GGA-PBEsol gives orthorhombic TaFeGe(013) in Pnma (nonmagnetic calculation) a WF of 4.53 eV.

r²SCAN gives the (10-1) surface of Ti4Ta2C5 in C2/m a WF of 3.76 eV.

r²SCAN gives hexagonal MoNiP₂(101̄3) in P6₃/mmc (nonmagnetic calculation) a WF of 4.88 eV.

r²SCAN predicts that the (111) surface of LaZrPd6 in P4/mmm has a WF of 3.73 eV.

r²SCAN predicts that orthorhombic La₃Rh₄Ge₄(114) in Immm has a WF of 3.80 eV.

r²SCAN predicts that cubic Ni₂NbIn(111) in Fm3̄m (nonmagnetic calculation) has a WF of 4.57 eV.

r²SCAN predicts that the (211) surface of Hf3Al2N in P4132 has a WF of 3.52 eV.

r²SCAN gives the (01-15) surface of Fe4RhGa2 in R-3m a WF of 3.90 eV.